pair of neutral Zn and Lu atoms in vacuum, lowest state identified, spin-unrestricted SCF; scalar-relativistic PBE0 (remark: unlike r2SCAN's); number of spin-up minus spin-down electrons with the atoms 0.4 Å apart 1
pair of neutral He and Tl atoms in vacuum, lowest state identified, spin-unrestricted SCF; scalar-relativistic LDA (remark: unlike r2SCAN's); number of spin-up minus spin-down electrons with the atoms 0.4 Å apart 1; number of spin-up minus spin-down electrons with the atoms 0.45 Å apart 1; number of spin-up minus spin-down electrons with the atoms 0.5 Å apart 1; number of spin-up minus spin-down electrons with the atoms 0.6 Å apart 1
an isolated pair of neutral As and Zr atoms, lowest electronic state found, spin-unrestricted; scalar-relativistic r²SCAN; number of spin-up minus spin-down electrons with the atoms 1.3 Å apart 3; number of spin-up minus spin-down electrons with the atoms 1.4 Å apart 3; number of spin-up minus spin-down electrons with the atoms 1.5 Å apart 3; number of spin-up minus spin-down electrons with the atoms 1.6 Å apart 3; number of spin-up minus spin-down electrons with the atoms 1.8 Å apart 1; number of spin-up minus spin-down electrons with the atoms 2 Å apart 1
an isolated pair of neutral Ru and Rh atoms, lowest electronic state found, spin-unrestricted; scalar-relativistic r²SCAN; number of spin-up minus spin-down electrons with the atoms 0.3 Å apart 1; number of spin-up minus spin-down electrons with the atoms 0.35 Å apart 3; number of spin-up minus spin-down electrons with the atoms 0.4 Å apart 1; number of spin-up minus spin-down electrons with the atoms 0.45 Å apart 3; number of spin-up minus spin-down electrons with the atoms 0.5 Å apart 5; number of spin-up minus spin-down electrons with the atoms 0.6 Å apart 5
pair of neutral Cs and Re atoms in vacuum, lowest state identified, spin-unrestricted SCF; scalar-relativistic r²SCAN (remark: spin-contaminated, so the true ground state's may differ); number of spin-up minus spin-down electrons with the atoms 0.7 Å apart 2; number of spin-up minus spin-down electrons with the atoms 1.8 Å apart 0.00; number of spin-up minus spin-down electrons with the atoms 2 Å apart 0.00
pair of neutral Cr and Zn atoms in vacuum, lowest state identified, spin-unrestricted SCF; scalar-relativistic ωB97M-V (remark: unlike r2SCAN's); number of spin-up minus spin-down electrons with the atoms 1.3 Å apart 2
an isolated pair of neutral Cr and Fe atoms, lowest electronic state found, spin-unrestricted; scalar-relativistic ωB97M-V (remark: unlike r2SCAN's); number of spin-up minus spin-down electrons with the atoms 0.2 Å apart 0.00
pair of neutral Mn and Zn atoms in vacuum, lowest state identified, spin-unrestricted SCF; scalar-relativistic ωB97M-V (remark: unlike r2SCAN's); number of spin-up minus spin-down electrons with the atoms 0.6 Å apart 1; number of spin-up minus spin-down electrons with the atoms 0.7 Å apart 1; number of spin-up minus spin-down electrons with the atoms 1.5 Å apart 5
pair of neutral Re and Pt atoms in vacuum, lowest state identified, spin-unrestricted SCF; scalar-relativistic r²SCAN; number of spin-up minus spin-down electrons with the atoms 1 Å apart 5; number of spin-up minus spin-down electrons with the atoms 1.1 Å apart 5; number of spin-up minus spin-down electrons with the atoms 1.2 Å apart 3; number of spin-up minus spin-down electrons with the atoms 1.3 Å apart 3; number of spin-up minus spin-down electrons with the atoms 1.4 Å apart 1; number of spin-up minus spin-down electrons with the atoms 1.5 Å apart 1
pair of neutral Sc and Ga atoms in vacuum, lowest state identified, spin-unrestricted SCF; scalar-relativistic Hartree-Fock (remark: unlike r2SCAN's); number of spin-up minus spin-down electrons with the atoms 1.8 Å apart 4; number of spin-up minus spin-down electrons with the atoms 2.4 Å apart 4
pair of neutral Ga and Hf atoms in vacuum, lowest state identified, spin-unrestricted SCF; scalar-relativistic ωB97M-V (remark: unlike r2SCAN's); number of spin-up minus spin-down electrons with the atoms 2.2 Å apart 3
pair of neutral Ne and Te atoms in vacuum, lowest state identified, spin-unrestricted SCF; scalar-relativistic ωB97M-V (remark: unlike r2SCAN's); number of spin-up minus spin-down electrons with the atoms 0.3 Å apart 0.00
pair of neutral Ru and Ag atoms in vacuum, lowest state identified, spin-unrestricted SCF; scalar-relativistic MP2 (remark: unlike r2SCAN's); number of spin-up minus spin-down electrons with the atoms 1.4 Å apart 1; number of spin-up minus spin-down electrons with the atoms 1.5 Å apart 1; number of spin-up minus spin-down electrons with the atoms 1.6 Å apart 1
an isolated pair of neutral Se and Y atoms, lowest electronic state found, spin-unrestricted; scalar-relativistic CCSD(T) (remark: less sure, as one determinant describes the pair poorly; unlike r2SCAN's); number of spin-up minus spin-down electrons with the atoms 1.3 Å apart 1
pair of neutral Cs and Pb atoms in vacuum, lowest state identified, spin-unrestricted SCF; scalar-relativistic CCSD(T) (remark: unlike r2SCAN's); number of spin-up minus spin-down electrons with the atoms 0.9 Å apart 3; number of spin-up minus spin-down electrons with the atoms 2.6 Å apart 1
an isolated pair of neutral Ga and Rh atoms, lowest electronic state found, spin-unrestricted; scalar-relativistic ωB97M-V (remark: unlike r2SCAN's); number of spin-up minus spin-down electrons with the atoms 0.3 Å apart 2